Calculated properties

C₁₄H₁₁NO₄ [No. 15] was studied in r2SCAN+rVV10, where its electron mass (along b) equals 1.9 m_e, its electron mass (at 8° from the normal to the bc plane) equals 2.2 m_e and its electron mass (at 8° from c) equals 5.2 m_e.
Within r2SCAN+rVV10 shifted to the HSE06 gap, Ba₂Bi₂O₂Te₃ [No. 12] is found to have a refractive index at long wavelengths of 3.32, an electronic permittivity of 11.0, a refractive index at 589 nm of 5.35, a birefringence at long wavelengths of 1.246, a birefringence at 589 nm of 4.310 and an onset of direct absorption at 1 per μm of 1.87 eV.
CsRbNiH₆ [No. 156] was studied in r2SCAN+rVV10, where its electron effective mass equals 0.83 m_e.
Within r2SCAN+U, AgCuFeF₆ [No. 15] is found to have a mean Bader charge (Ag) of 0.86 e, a mean Bader charge (Cu) of 1.45 e, a mean Bader charge (Fe) of 2.12 e and a mean Bader charge (F) of -0.74 e.
Within DFT (r2SCAN), TaVAl [No. 38] is found to have a states at the Fermi level of 0.65 per eV per atom.
Within DFT (r2SCAN), Na₄LiCuF₈ [No. 65] is found to have a hole mass (along a) of 28 m_e.
Within DFT (r2SCAN), La2GaAl7 [P-4m2] is found to have a mean interband ε2 from 800 to 2500 nm of 48.
Within DFT (r2SCAN), MnIr₂ [No. 62] is found to have a mean Bader charge (Mn) of 0.88 e and a mean Bader charge (Ir) of -0.44 e.
Within hybrid DFT (HSE06), La2CuPdO6 [R-3] is found to have a calculated band gap of 0.7 eV.
Within DFT (r2SCAN), In₂Ga₃Bi [No. 12] (remark: elastically unstable) is found to have an elastic constant (C11) of 58.1 GPa, an elastic constant (C12) of 27.3 GPa, an elastic constant (C13) of 31.3 GPa, an elastic constant (C22) of 64.1 GPa, an elastic constant (C23) of 28.7 GPa and an elastic constant (C33) of 60.4 GPa.
Within DFT (r2SCAN), LiPaAsN [No. 129] is found to have a r2SCAN gap without the coupling of 0.26 eV.
LiPbNpCl₆ [No. 163] was studied in r2SCAN+rVV10, where its electron density of states mass equals 20 m_e, its effective density of conduction states at 300 K equals 2.3e+21 per cm³, its distance to the next conduction band of its spin equals 0.00 eV, its hole density of states mass equals 20 m_e, its effective density of valence states at 300 K equals 2.3e+21 per cm³ and its distance to the next valence band of its spin equals 0.00 eV.
Within r2SCAN+U, SrCr2PaO8 [I-4m2] is found to have a magnetic moment of 0.1 μB/atom.
Within DFT (r2SCAN), ScTi3C2S2 [P3m1] (remark: metallic, and in good metals electrons carry most of the heat) is found to have a bulk over shear modulus of 1.31, a longitudinal sound speed of 8.93 km/s, a transverse sound speed of 5.50 km/s, a mean sound speed of 6.06 km/s, a Debye temperature of 766 K and a minimum lattice thermal conductivity of 2.0 W/(m K).
Ce₂Rh₂Ga [No. 15] was studied in DFT (r2SCAN), where its log moment slope with log volume equals 2.01 and its hydrostatic bulk modulus equals 85.4 GPa.
ZrSnSb [No. 129] was studied in DFT (r2SCAN), where its calculated band gap with spin-orbit coupling equals 0.00 eV.
Ca₃Al₄Si₂ [No. 12] was studied in DFT (r2SCAN), where its shear modulus equals 39.2 GPa, its Young's modulus equals 94.2 GPa, its Poisson ratio equals 0.20, its density equals 2.25 g/cm³, its hydrostatic bulk modulus equals 46.1 GPa and its universal anisotropy index equals 0.73.
Within r2SCAN+rVV10, C13H14N4S [Pc] is found to have a hole mass (at 5° from a) of 49 m_e.
TaNi6In [P4/mmm] was studied in DFT (r2SCAN), where its quadrupole coupling size (In) equals 23.7 MHz and its highest NQR line (In) equals 3.96 MHz.
Na₂Mg₂P₃O₉N [No. 198] was studied in DFT (r2SCAN), where its elastic constant (C11) equals 103 GPa, its elastic constant (C12) equals 59.9 GPa and its elastic constant (C44) equals 56.8 GPa.
Within r2SCAN+rVV10, SrAu₂SiSe₄ [No. 23] is found to have an electron density of states mass of 0.26 m_e, an effective density of conduction states at 300 K of 3.4e+18 per cm³, a distance to the next conduction band of 1.65 eV, a hole mass of 0.46 m_e, a hole density of states mass of 0.63 m_e and an effective density of valence states at 300 K of 1.3e+19 per cm³.
Within hybrid DFT (HSE06), HgInSeCl [P3m1] is found to have a calculated band gap of 1.3 eV.
Sc₇Rh₂S₂ [No. 44] was studied in DFT (r2SCAN), where its mean Bader charge (Sc) equals 1.34 e, its mean Bader charge (Rh) equals -3.00 e and its mean Bader charge (S) equals -1.69 e.
Ag₃Br₂Cl₄ [No. 12] was studied in r2SCAN+rVV10 shifted to the HSE06 gap, where its refractive index at long wavelengths equals 2.57, its electronic permittivity equals 6.62, its refractive index at 589 nm equals 1.92, its birefringence at long wavelengths equals 1.080, its birefringence at 589 nm equals 1.129 and its onset of direct absorption at 1 per μm equals 1.43 eV.